DFT (PBEsol) gives a (150)-oriented surface of orthorhombic scandium hafnium nitride ScHf2N3 (#71) a surface energy of 2.1 J/m^2.